Calculated properties

Q: What does r²SCAN give for an O atom (bonded to 4 Zn; 2.94 Å from the defect) at an O vacancy holding one H (charge +1; as H on metal; the missing O was bonded to 4 Zn; nearest metals Zn at 1.8 Å, Zn at 2.0 Å, Zn at 2.5 Å, Zn at 3.0 Å and Ga at 3.0 Å) in amorphous Ga-Zn oxide (Ga:Zn = 1:2) (remark: not checked against measurements; a learned potential made the glass; without the cell's charged background, about 0.2 eV higher per unit of positive charge; with the core hole its sign may differ)?
A: The initial-state O 1s binding-energy shift (relative to its element's mean in the defect-free film) is -0.23 eV and the initial-state O 1s binding-energy shift (relative to the same atom without the defect) is -0.13 eV.